Relaxed structures from a DFT study of Al on Mg's site next to B on Mg's site in MgO (Fm-3m)

They can include metastable forms and reference structures, such as a clean host or a free molecule. Learned potentials proposed many of the starting structures, and made any amorphous part.

A periodic cell (AlBMg78O80, charge +2), relaxed in HSE06:
160
Lattice="4.2019 8.4039 -8.4039 8.4039 8.4039 4.2019 8.4039 -8.4039 4.2019" pbc="T T T"
Mg 6.317 8.297 -6.408
O 8.405 4.208 -6.291
Mg 4.189 6.281 -6.317
O 6.298 6.302 -6.282
O 8.374 8.426 -6.281
Mg 8.446 10.501 -6.241
O 6.235 8.74 -4.285
O 8.404 2.102 -4.193
Mg 10.482 2.104 -4.222
Mg 4.19 4.18 -4.208
O 6.298 4.18 -4.2
Mg 8.407 4.196 -4.198
O 10.505 4.205 -4.188
Mg 6.302 6.189 -4.199
O 4.223 6.301 -4.207
O 8.358 6.349 -4.205
Mg 10.501 6.317 -4.198
O 12.611 6.302 -4.197
O 10.505 8.418 -4.205
Mg 8.436 8.483 -4.203
Mg 10.537 10.519 -4.189
O 8.512 10.649 -4.2
O 10.404 12.624 -4.206
Mg 12.501 2.118 -2.204
Mg 6.297 -0.001 -2.095
O 8.402 -0.006 -2.107
Mg 10.485 -0.016 -2.112
O 12.613 0.006 -2.094
O 2.104 2.104 -2.118
Mg 4.203 2.098 -2.117
O 6.288 2.1 -2.087
Mg 8.379 2.102 -2.107
O 10.504 2.098 -2.08
O 4.195 4.199 -2.096
Mg 6.294 4.193 -2.091
O 8.393 4.209 -2.099
Mg 10.495 4.222 -2.095
O 12.626 4.177 -2.08
O 6.292 6.343 -2.139
Mg 8.392 6.324 -2.11
O 10.501 6.307 -2.105
Mg 12.606 6.323 -2.103
O 14.71 6.317 -2.105
Mg 16.81 6.312 -2.094
O 8.377 8.425 -2.14
Mg 10.505 8.419 -2.102
O 12.608 8.408 -2.105
Mg 14.706 8.41 -2.102
O 16.81 8.395 -2.082
Mg 8.349 10.51 -2.133
O 10.513 10.51 -2.099
Mg 12.61 10.502 -2.101
O 14.707 10.503 -2.1
Mg 16.804 10.505 -2.097
Mg 10.504 12.596 -2.107
O 12.603 12.606 -2.116
Mg 14.712 12.584 -2.112
O 16.786 4.183 -1.97
Mg 14.701 4.25 -2.041
O 14.63 2.025 -1.785
B 14.184 1.579 -0.536
O 12.942 2.034 -0.083
Mg 2.099 2.099 -0.107
Mg 6.3 -2.108 -0.004
O 8.406 -2.11 -0.007
Mg 10.48 -2.125 -0.002
Mg 12.504 -0.104 0.019
O 2.097 0.018 0
Mg 4.212 0.001 -0.005
O 6.293 0.004 0.01
Mg 8.383 -0.011 -0.001
O 10.506 0.02 -0.006
Mg 6.292 2.101 0.011
O 8.381 2.103 -0.004
Mg 10.392 2.102 -0.001
Mg 4.192 4.198 0.004
O 6.278 4.207 0.009
Mg 8.39 4.213 -0.003
O 10.547 4.16 -0.01
Mg 12.684 4.237 -0.003
Al 16.762 4.158 0.01
O 14.848 4.313 0.001
O 16.827 6.198 0
Mg 6.301 6.31 0.003
O 8.404 6.299 -0.011
Mg 10.512 6.301 -0.008
O 12.616 6.303 -0.006
Mg 14.718 6.337 0.013
Mg 18.907 6.297 -0.003
Mg 8.403 8.412 -0.003
O 10.499 8.399 -0.01
Mg 12.605 8.407 -0.005
O 14.719 8.403 0.005
Mg 16.807 8.415 0
O 18.905 8.4 0.005
Mg 10.497 10.502 -0.019
O 12.605 10.503 -0.002
Mg 14.703 10.498 -0.001
O 4.156 2.11 0.06
O 16.809 4.205 1.971
Mg 6.306 -4.192 2.108
O 8.414 -4.2 2.115
Mg 10.504 -4.197 2.09
Mg 4.215 -2.107 2.108
O 6.3 -2.091 2.112
Mg 8.403 -2.099 2.106
O 10.512 -2.105 2.101
Mg 12.608 -2.108 2.117
Mg 6.314 0.001 2.103
O 8.412 0.003 2.097
Mg 10.503 0.003 2.114
O 12.613 0.003 2.076
O 6.313 2.106 2.098
Mg 8.399 2.101 2.102
O 10.552 2.096 2.054
Mg 6.311 4.206 2.105
O 8.408 4.198 2.099
Mg 10.529 4.19 2.083
O 12.629 4.178 2.062
Mg 14.711 4.15 2.07
O 6.302 6.293 2.104
Mg 8.406 6.299 2.089
O 10.513 6.294 2.09
Mg 12.62 6.304 2.098
O 14.708 6.312 2.111
Mg 16.797 6.301 2.099
O 18.909 6.302 2.105
O 8.408 8.402 2.102
Mg 10.506 8.393 2.075
O 12.6 8.411 2.105
Mg 14.701 0.075 2.152
Mg 12.683 2.096 2.15
O 14.71 2.105 2.238
O 8.425 -6.306 4.206
Mg 8.407 -4.184 4.201
Mg 10.505 -2.096 4.211
O 12.602 -2.117 4.215
Mg 8.409 0.004 4.203
O 10.512 0.005 4.195
Mg 12.606 0 4.22
O 14.704 -0.014 4.224
O 8.414 2.116 4.19
Mg 10.518 2.101 4.199
O 12.599 2.099 4.225
Mg 14.716 2.112 4.237
O 16.82 2.114 4.205
Mg 8.425 4.201 4.192
O 10.519 4.199 4.19
Mg 12.623 4.2 4.206
O 14.719 4.219 4.213
Mg 16.799 4.196 4.215
O 18.898 4.207 4.188
O 8.407 6.294 4.2
Mg 10.512 6.274 4.17
O 12.596 6.306 4.207
Mg 8.391 8.387 4.18
O 10.512 -4.243 4.26
Mg 14.708 -0.007 6.303
O 14.712 2.103 6.317
Mg 16.805 2.102 6.288

A periodic cell (AlBMg78O80, charge +1, net moment 1 μB), relaxed in HSE06:
160
Lattice="4.2019 8.4039 -8.4039 8.4039 8.4039 4.2019 8.4039 -8.4039 4.2019" pbc="T T T"
Mg 4.207 8.402 -8.387
Mg 4.242 6.238 -6.299
Mg 8.334 6.316 -6.312
Mg 6.292 8.452 -6.293
O 6.301 6.47 -6.151
Mg 4.243 4.207 -4.268
Al 6.296 6.253 -4.254
O 8.385 2.121 -4.224
Mg 10.501 2.103 -4.199
Mg 8.334 4.195 -4.193
O 10.448 4.212 -4.241
O 4.333 6.304 -4.202
O 8.272 6.286 -4.22
Mg 10.499 6.298 -4.212
O 6.304 8.313 -4.176
Mg 8.396 8.41 -4.204
O 10.491 8.386 -4.206
Mg 12.596 8.404 -4.201
O 8.387 10.498 -4.203
Mg 10.493 10.508 -4.199
O 10.475 12.606 -4.215
O 12.644 14.684 -4.174
Mg 12.588 12.595 -4.116
O 6.302 4.356 -4.036
B 15.11 12.203 -2.504
O 6.308 6.328 -2.186
O 14.813 10.733 -2.203
O 16.584 12.503 -2.204
Mg 6.297 0.021 -2.109
O 8.392 0.013 -2.104
Mg 10.508 -0.005 -2.103
O 12.591 0.017 -2.099
O 2.108 2.099 -2.106
Mg 4.206 2.119 -2.104
O 6.305 2.115 -2.1
Mg 8.399 2.108 -2.095
O 10.495 2.107 -2.108
Mg 12.596 2.104 -2.106
O 14.702 2.107 -2.09
O 4.193 4.208 -2.085
Mg 6.294 4.215 -2.053
O 8.413 4.208 -2.084
Mg 10.491 4.204 -2.109
O 12.591 4.206 -2.113
Mg 14.704 4.203 -2.105
Mg 8.4 6.302 -2.093
O 10.496 6.307 -2.122
Mg 12.6 6.304 -2.109
O 14.704 6.297 -2.108
Mg 14.712 8.348 -2.112
Mg 6.308 8.396 -2.103
O 8.405 8.392 -2.103
Mg 10.505 8.413 -2.103
O 12.637 8.441 -2.111
Mg 8.403 10.495 -2.103
O 10.477 10.486 -2.104
Mg 12.586 10.589 -2.113
Mg 10.449 12.614 -2.095
O 12.409 12.61 -2.098
O 10.489 -4.189 0.018
Mg 6.293 -2.09 0.002
O 8.385 -2.097 0.008
Mg 10.488 -2.109 -0.01
O 2.105 0.002 0.009
Mg 4.2 0.014 0.004
O 6.296 0 0.003
Mg 8.396 0.003 -0.001
O 10.51 -0.011 0.002
Mg 12.609 -0.004 -0.013
Mg 2.103 2.107 -0.004
O 4.204 2.108 0.003
Mg 6.302 2.103 0.007
O 8.407 2.103 0.009
Mg 10.505 2.093 -0.012
O 12.613 2.095 -0.003
Mg 14.707 2.113 0.001
Mg 4.198 4.202 0.005
O 6.315 4.217 0.015
Mg 8.412 4.201 0.007
O 10.512 4.203 -0.006
Mg 12.608 4.205 -0.015
O 14.699 4.207 -0.003
Mg 16.8 4.206 -0.006
Mg 6.315 6.305 0.022
O 8.409 6.298 0.007
Mg 10.51 6.309 -0.004
O 12.604 6.312 -0.009
Mg 14.702 6.308 -0.002
O 16.795 6.312 0
Mg 18.907 6.298 0.02
Mg 8.418 8.399 0.003
O 10.517 8.401 0.003
Mg 12.616 8.428 -0.013
O 14.709 8.448 -0.041
Mg 16.8 8.409 0.005
O 18.906 8.406 -0.006
Mg 10.509 10.517 -0.005
O 12.643 10.53 -0.026
Mg 14.712 10.598 -0.005
Mg 10.516 4.194 2.046
Mg 6.354 -4.213 2.091
O 8.403 -4.2 2.104
Mg 10.517 -4.202 2.093
O 6.246 -2.137 2.109
Mg 8.404 -2.1 2.099
O 10.514 -2.098 2.088
Mg 12.613 -2.112 2.099
O 4.21 0.018 2.104
Mg 6.289 0.001 2.101
O 8.398 -0.006 2.105
Mg 10.507 -0.018 2.083
O 12.604 -0.01 2.092
Mg 4.206 2.109 2.1
O 6.308 2.106 2.106
Mg 8.397 2.103 2.106
O 10.512 2.105 2.097
Mg 12.62 2.081 2.083
O 14.711 2.094 2.089
Mg 6.31 4.204 2.118
O 8.445 4.197 2.145
O 12.6 4.197 2.097
Mg 14.717 4.206 2.084
O 16.788 4.206 2.103
O 6.317 6.301 2.116
Mg 8.424 6.29 2.129
O 10.516 6.267 2.141
Mg 12.6 6.316 2.1
O 14.693 6.312 2.099
Mg 16.795 6.317 2.102
O 18.888 6.326 2.114
O 8.415 8.394 2.111
Mg 10.513 8.399 2.113
O 12.609 8.411 2.097
Mg 10.518 2.029 4.132
Mg 12.674 4.183 4.132
O 8.398 -6.295 4.198
Mg 8.407 -4.202 4.199
O 10.5 -4.2 4.202
O 8.397 -2.102 4.195
Mg 10.508 -2.113 4.192
O 12.621 -2.101 4.199
O 10.51 -0.007 4.206
Mg 12.623 -0.019 4.184
O 14.719 -0.016 4.202
O 8.419 2.1 4.205
O 12.634 2.071 4.173
Mg 14.725 2.081 4.186
O 16.806 2.097 4.204
O 14.705 4.198 4.209
Mg 16.81 4.202 4.203
O 12.587 6.286 4.219
Mg 10.512 6.303 4.293
O 10.611 4.101 4.431
O 12.601 -4.199 6.301
Mg 12.614 -2.111 6.308
O 12.601 -0.004 6.296
Mg 14.73 -0.02 6.31
Mg 12.676 2.03 6.282
O 14.71 2.105 6.298
Mg 16.824 2.092 6.304

A periodic cell (AlBMg78O80, charge +2), relaxed in DD-r2SCAN (33.3% exact exchange):
160
Lattice="4.1658 8.3316 -8.3316 8.3316 8.3316 4.1658 8.3316 -8.3316 4.1658" pbc="T T T"
Mg 6.263 8.228 -6.351
Mg 4.153 6.227 -6.262
O 8.333 4.172 -6.237
O 6.244 6.248 -6.229
O 8.302 8.353 -6.228
Mg 8.372 10.411 -6.19
O 8.332 2.084 -4.157
Mg 10.392 2.086 -4.185
Mg 4.155 4.145 -4.17
O 6.244 4.146 -4.163
Mg 8.335 4.161 -4.162
O 10.415 4.169 -4.152
Mg 6.248 6.141 -4.163
O 4.186 6.247 -4.17
O 12.503 6.247 -4.161
O 8.288 6.294 -4.169
Mg 10.411 6.263 -4.162
O 10.415 8.346 -4.169
Mg 8.363 8.41 -4.165
O 6.182 8.659 -4.246
Mg 10.447 10.427 -4.153
O 8.434 10.554 -4.165
O 10.315 12.514 -4.169
Mg 12.395 2.1 -2.184
Mg 6.243 0 -2.077
O 8.33 -0.006 -2.088
Mg 10.395 -0.015 -2.093
O 12.506 0.007 -2.074
O 2.086 2.086 -2.098
Mg 4.167 2.081 -2.096
O 6.235 2.083 -2.069
Mg 8.308 2.084 -2.088
O 10.414 2.08 -2.062
O 12.517 4.141 -2.063
O 4.159 4.164 -2.077
Mg 6.241 4.158 -2.073
O 8.322 4.173 -2.08
Mg 10.405 4.185 -2.077
O 6.239 6.288 -2.12
Mg 8.322 6.27 -2.091
O 10.411 6.252 -2.086
Mg 12.498 6.268 -2.084
O 14.584 6.262 -2.085
Mg 16.666 6.258 -2.076
Mg 10.415 8.346 -2.083
O 12.5 8.336 -2.087
Mg 14.58 8.338 -2.084
O 16.666 8.323 -2.064
O 8.306 8.352 -2.119
Mg 8.28 10.419 -2.112
O 10.422 10.42 -2.082
Mg 12.502 10.411 -2.082
O 14.581 10.413 -2.082
Mg 16.66 10.415 -2.078
Mg 10.415 12.488 -2.087
O 12.495 12.498 -2.097
Mg 14.586 12.477 -2.093
O 16.643 4.148 -1.955
Mg 14.575 4.212 -2.025
O 14.505 2.009 -1.774
B 14.067 1.57 -0.525
O 12.825 2.017 -0.081
Mg 2.081 2.081 -0.101
Mg 6.246 -2.089 -0.004
O 8.334 -2.091 -0.007
Mg 10.392 -2.106 -0.001
Mg 12.398 -0.101 0.02
O 2.079 0.018 0
Mg 4.176 0.001 -0.005
O 6.239 0.004 0.01
Mg 8.312 -0.01 0
O 10.416 0.02 -0.005
Mg 6.239 2.084 0.01
O 8.311 2.085 -0.004
Mg 10.308 2.085 -0.001
O 10.457 4.126 -0.009
Al 16.618 4.123 0.011
Mg 4.157 4.162 0.006
O 6.226 4.17 0.01
Mg 8.319 4.176 -0.002
Mg 12.576 4.2 -0.001
O 14.718 4.271 0.001
O 16.681 6.144 0.001
O 8.333 6.246 -0.01
Mg 10.422 6.247 -0.007
O 12.508 6.249 -0.005
Mg 18.745 6.244 -0.002
Mg 6.248 6.256 0.003
Mg 14.59 6.283 0.013
Mg 8.331 8.34 -0.003
O 10.41 8.327 -0.009
Mg 12.497 8.335 -0.004
O 14.592 8.331 0.005
Mg 16.663 8.341 0.001
O 18.743 8.328 0.006
Mg 10.408 10.412 -0.017
O 12.497 10.413 -0.001
Mg 14.577 10.408 0
O 4.121 2.091 0.059
O 10.461 2.078 2.038
O 12.52 4.144 2.047
O 16.665 4.169 1.957
Mg 6.252 -4.157 2.09
O 8.341 -4.164 2.096
Mg 10.414 -4.162 2.073
Mg 4.179 -2.088 2.09
O 6.246 -2.073 2.093
Mg 8.331 -2.081 2.088
O 10.422 -2.086 2.084
Mg 12.5 -2.09 2.099
Mg 6.26 0.001 2.085
O 8.34 0.003 2.079
Mg 10.412 0.003 2.097
O 12.505 0.003 2.058
Mg 14.575 0.073 2.132
O 6.258 2.088 2.081
Mg 8.329 2.083 2.084
Mg 12.572 2.079 2.131
Mg 14.584 4.116 2.055
Mg 6.258 4.169 2.086
O 8.336 4.162 2.082
Mg 10.438 4.155 2.067
O 6.247 6.24 2.087
Mg 8.334 6.246 2.072
O 10.422 6.24 2.073
Mg 12.511 6.249 2.081
Mg 16.653 6.247 2.083
O 18.747 6.248 2.087
O 14.582 6.256 2.092
O 8.336 8.33 2.084
Mg 10.416 8.321 2.059
O 12.492 8.338 2.088
O 14.583 2.087 2.212
Mg 10.422 6.221 4.136
Mg 8.32 8.316 4.145
O 8.352 -6.251 4.17
O 10.422 -4.206 4.223
Mg 8.334 -4.148 4.164
Mg 10.414 -2.078 4.175
O 12.494 -2.098 4.179
Mg 8.337 0.004 4.167
O 10.422 0.004 4.16
Mg 12.498 0 4.184
O 14.578 -0.013 4.187
O 8.341 2.097 4.155
Mg 10.428 2.083 4.163
O 12.492 2.081 4.188
Mg 14.589 2.093 4.2
O 16.675 2.095 4.168
Mg 8.351 4.165 4.157
O 10.428 4.163 4.155
Mg 12.514 4.164 4.17
O 14.592 4.181 4.176
Mg 16.655 4.16 4.176
O 18.736 4.17 4.153
O 8.334 6.24 4.164
O 12.489 6.252 4.171
Mg 14.581 -0.006 6.249
Mg 16.661 2.084 6.234
O 14.585 2.085 6.263

A periodic cell (AlBMg78O80, charge +1, net moment 1 μB), relaxed in DD-r2SCAN (33.3% exact exchange):
160
Lattice="4.1658 8.3316 -8.3316 8.3316 8.3316 4.1658 8.3316 -8.3316 4.1658" pbc="T T T"
Mg 4.171 8.328 -8.315
Mg 8.266 6.259 -6.257
Mg 4.204 6.185 -6.244
Mg 6.239 8.377 -6.239
O 6.248 6.409 -6.1
O 8.315 2.101 -4.187
Mg 10.412 2.083 -4.162
Mg 4.205 4.169 -4.229
Mg 8.266 4.157 -4.157
O 10.361 4.174 -4.202
O 4.294 6.248 -4.164
Al 6.242 6.198 -4.216
O 8.204 6.231 -4.182
Mg 10.408 6.242 -4.174
Mg 8.326 8.337 -4.167
O 10.402 8.314 -4.169
Mg 12.488 8.33 -4.164
O 8.316 10.406 -4.166
Mg 10.404 10.416 -4.162
O 10.387 12.495 -4.177
O 6.25 8.24 -4.14
Mg 12.481 12.485 -4.082
O 12.534 14.557 -4.139
O 6.249 4.314 -4.004
B 14.978 12.099 -2.48
O 6.254 6.271 -2.167
O 14.686 10.628 -2.183
O 16.454 12.395 -2.184
Mg 6.244 0.019 -2.091
O 8.322 0.011 -2.085
Mg 10.418 -0.006 -2.084
O 12.485 0.014 -2.079
O 2.09 2.079 -2.087
Mg 4.17 2.099 -2.085
O 6.251 2.095 -2.081
Mg 8.328 2.088 -2.076
O 10.406 2.088 -2.089
Mg 12.488 2.085 -2.087
O 14.576 2.087 -2.072
O 4.158 4.171 -2.067
O 8.341 4.17 -2.065
Mg 10.402 4.166 -2.089
O 12.484 4.168 -2.093
Mg 14.577 4.166 -2.086
Mg 8.329 6.246 -2.073
Mg 12.493 6.249 -2.089
O 14.579 6.244 -2.089
O 10.407 6.252 -2.102
Mg 6.254 8.323 -2.084
O 8.333 8.318 -2.084
Mg 10.416 8.339 -2.083
Mg 14.587 8.282 -2.092
O 12.528 8.366 -2.092
Mg 8.331 10.404 -2.084
O 10.389 10.395 -2.085
Mg 12.479 10.494 -2.093
Mg 10.362 12.504 -2.076
O 12.308 12.499 -2.079
Mg 6.241 4.176 -2.034
O 10.401 -4.155 0.018
Mg 6.241 -2.074 0.002
O 8.315 -2.081 0.008
Mg 10.401 -2.092 -0.009
O 2.087 0.001 0.01
Mg 4.164 0.011 0.004
O 6.243 -0.002 0.004
Mg 8.326 0.001 0
O 10.421 -0.012 0.002
Mg 12.5 -0.004 -0.011
Mg 2.085 2.087 -0.003
O 4.168 2.088 0.003
Mg 6.249 2.083 0.007
O 8.335 2.083 0.01
Mg 10.416 2.074 -0.01
O 12.506 2.076 -0.002
Mg 14.581 2.092 0.001
Mg 4.162 4.164 0.006
O 6.26 4.179 0.015
Mg 8.341 4.163 0.009
O 10.422 4.165 -0.003
Mg 12.5 4.168 -0.013
O 14.573 4.17 -0.003
Mg 16.656 4.168 -0.005
Mg 6.261 6.249 0.02
O 8.337 6.243 0.007
Mg 18.746 6.243 0.019
Mg 10.42 6.252 -0.001
O 12.496 6.256 -0.007
Mg 14.576 6.253 -0.002
O 16.653 6.256 0.001
Mg 8.346 8.325 0.004
O 10.426 8.328 0.004
Mg 16.657 8.335 0.005
O 18.744 8.332 -0.005
Mg 12.508 8.353 -0.01
O 14.584 8.374 -0.038
Mg 10.42 10.424 -0.004
O 12.533 10.437 -0.023
Mg 14.585 10.505 -0.003
Mg 10.426 4.157 2.037
Mg 6.293 -4.178 2.073
O 8.33 -4.166 2.087
Mg 10.426 -4.168 2.076
O 6.195 -2.118 2.091
Mg 8.331 -2.084 2.082
O 10.424 -2.082 2.072
Mg 12.504 -2.095 2.083
O 4.173 0.015 2.087
Mg 6.237 0 2.083
O 8.327 -0.008 2.087
Mg 10.416 -0.019 2.067
O 12.497 -0.012 2.075
Mg 4.17 2.089 2.083
O 6.254 2.086 2.089
Mg 8.326 2.083 2.089
O 10.422 2.085 2.08
Mg 12.512 2.062 2.066
O 14.585 2.074 2.072
Mg 6.256 4.166 2.1
O 8.372 4.159 2.127
O 12.493 4.16 2.08
Mg 14.591 4.168 2.067
O 16.645 4.168 2.085
O 6.262 6.245 2.097
Mg 8.351 6.235 2.111
O 10.425 6.213 2.123
Mg 12.493 6.26 2.082
O 14.568 6.256 2.081
Mg 16.653 6.261 2.085
O 18.728 6.268 2.096
O 8.343 8.321 2.093
Mg 10.423 8.325 2.095
O 12.501 8.337 2.08
Mg 12.515 -0.021 4.15
Mg 10.427 2.011 4.098
O 12.525 2.053 4.139
Mg 12.566 4.147 4.097
O 8.327 -6.242 4.163
Mg 8.334 -4.167 4.163
O 10.41 -4.165 4.167
O 8.325 -2.085 4.16
Mg 10.417 -2.095 4.157
O 12.513 -2.085 4.163
O 10.421 -0.008 4.17
O 14.593 -0.017 4.166
O 8.348 2.08 4.169
Mg 14.6 2.062 4.151
O 16.663 2.077 4.168
O 14.579 4.16 4.172
Mg 16.666 4.165 4.168
O 12.48 6.23 4.183
Mg 10.421 6.247 4.257
O 10.52 4.064 4.381
O 12.494 -4.164 6.248
O 12.494 -0.005 6.242
Mg 12.568 2.012 6.23
O 14.584 2.085 6.244
Mg 12.506 -2.094 6.254
Mg 14.604 -0.021 6.256
Mg 16.679 2.074 6.25

A periodic cell (AlBMg78O80, charge +2), relaxed in r2SCAN:
160
Lattice="4.2038 8.4076 -8.4076 8.4076 8.4076 4.2038 8.4076 -8.4076 4.2038" pbc="T T T"
Mg 6.32 8.303 -6.409
O 8.409 4.21 -6.294
Mg 4.191 6.284 -6.319
O 6.301 6.305 -6.285
O 8.378 8.429 -6.284
Mg 8.448 10.506 -6.245
O 6.24 8.74 -4.284
O 8.408 2.103 -4.195
Mg 10.487 2.105 -4.223
Mg 4.193 4.182 -4.209
O 6.301 4.183 -4.201
Mg 8.411 4.198 -4.199
O 10.51 4.207 -4.189
Mg 6.305 6.195 -4.201
O 4.225 6.304 -4.208
Mg 10.506 6.32 -4.199
O 12.617 6.305 -4.198
O 8.363 6.351 -4.207
O 10.51 8.422 -4.207
Mg 8.439 8.487 -4.204
Mg 10.543 10.523 -4.191
O 8.513 10.651 -4.202
O 10.411 12.628 -4.207
Mg 12.508 2.119 -2.203
Mg 6.3 0 -2.096
O 8.406 -0.006 -2.107
Mg 10.49 -0.016 -2.113
O 12.619 0.006 -2.094
O 2.105 2.105 -2.118
Mg 4.205 2.1 -2.116
O 6.292 2.102 -2.088
Mg 8.384 2.103 -2.107
O 10.51 2.099 -2.08
O 4.197 4.202 -2.097
Mg 6.298 4.195 -2.092
O 8.398 4.211 -2.099
Mg 10.5 4.223 -2.096
O 12.631 4.179 -2.081
O 6.296 6.346 -2.139
Mg 8.397 6.327 -2.11
O 10.506 6.31 -2.106
Mg 12.612 6.325 -2.103
O 14.717 6.319 -2.105
Mg 16.817 6.315 -2.095
O 8.381 8.429 -2.14
Mg 10.51 8.422 -2.102
O 12.614 8.412 -2.106
Mg 14.713 8.414 -2.103
O 16.818 8.399 -2.083
Mg 8.354 10.514 -2.133
O 10.518 10.515 -2.1
Mg 12.616 10.506 -2.101
O 14.714 10.508 -2.1
Mg 16.812 10.51 -2.097
Mg 10.51 12.602 -2.107
O 12.609 12.612 -2.116
Mg 14.719 12.59 -2.112
O 16.794 4.185 -1.973
Mg 14.708 4.25 -2.043
O 14.639 2.029 -1.788
B 14.195 1.584 -0.53
O 12.944 2.037 -0.08
Mg 2.1 2.1 -0.104
Mg 6.303 -2.108 -0.004
O 8.41 -2.111 -0.007
Mg 10.486 -2.125 -0.002
Mg 12.512 -0.102 0.019
O 2.098 0.018 0
Mg 4.214 0.001 -0.005
O 6.296 0.004 0.01
Mg 8.387 -0.01 0
O 10.511 0.02 -0.005
Mg 6.296 2.102 0.011
O 8.386 2.104 -0.004
Mg 10.4 2.104 -0.001
Mg 4.195 4.2 0.006
O 6.282 4.209 0.01
Mg 8.395 4.215 -0.003
O 10.552 4.163 -0.01
Mg 12.69 4.238 -0.002
Al 16.767 4.158 0.011
O 14.852 4.312 0.002
O 16.833 6.202 0.001
Mg 6.304 6.313 0.003
O 8.408 6.303 -0.011
Mg 10.517 6.304 -0.007
O 12.622 6.306 -0.005
Mg 14.724 6.34 0.013
Mg 18.916 6.3 -0.002
Mg 8.407 8.416 -0.003
O 10.504 8.403 -0.01
Mg 12.61 8.411 -0.004
O 14.725 8.407 0.005
Mg 16.815 8.417 0.001
O 18.914 8.404 0.006
Mg 10.503 10.507 -0.018
O 12.611 10.508 -0.001
Mg 14.71 10.503 0
O 4.158 2.11 0.06
O 16.817 4.207 1.974
Mg 6.309 -4.194 2.109
O 8.417 -4.201 2.116
Mg 10.509 -4.199 2.091
Mg 4.217 -2.107 2.109
O 6.303 -2.092 2.113
Mg 8.407 -2.1 2.107
O 10.517 -2.105 2.103
Mg 12.614 -2.109 2.118
Mg 6.317 0.001 2.104
O 8.416 0.003 2.098
Mg 10.508 0.003 2.116
O 12.619 0.003 2.077
O 6.316 2.107 2.1
Mg 8.404 2.102 2.103
O 10.557 2.098 2.056
Mg 6.314 4.207 2.106
O 8.412 4.2 2.1
Mg 10.534 4.193 2.085
O 12.635 4.181 2.065
Mg 14.717 4.153 2.073
O 6.304 6.296 2.106
Mg 8.41 6.303 2.09
O 10.518 6.297 2.092
Mg 12.626 6.306 2.099
O 14.715 6.314 2.112
Mg 16.804 6.304 2.101
O 18.918 6.305 2.106
O 8.412 8.406 2.104
Mg 10.511 8.397 2.077
O 12.606 8.414 2.107
Mg 14.708 0.074 2.151
Mg 12.687 2.097 2.15
O 14.717 2.106 2.235
O 8.429 -6.308 4.209
Mg 8.411 -4.186 4.203
Mg 10.51 -2.097 4.214
O 12.608 -2.117 4.217
Mg 8.413 0.004 4.205
O 10.517 0.005 4.198
Mg 12.612 0 4.222
O 14.711 -0.013 4.225
O 8.418 2.117 4.193
Mg 10.523 2.102 4.201
O 12.606 2.1 4.227
Mg 14.722 2.113 4.238
O 16.827 2.114 4.207
Mg 8.428 4.203 4.195
O 10.523 4.201 4.193
Mg 12.629 4.202 4.208
O 14.726 4.22 4.215
Mg 16.807 4.198 4.215
O 18.907 4.209 4.191
O 8.411 6.297 4.202
Mg 10.517 6.278 4.174
O 12.602 6.309 4.209
Mg 8.396 8.391 4.183
O 10.517 -4.244 4.262
Mg 14.714 -0.006 6.306
O 14.718 2.104 6.32
Mg 16.813 2.103 6.291
